Computed values

- tetragonal MgPt4Al4 in I4/mmm: DFT (PBE) volume per atom 15.2 Å³ per atom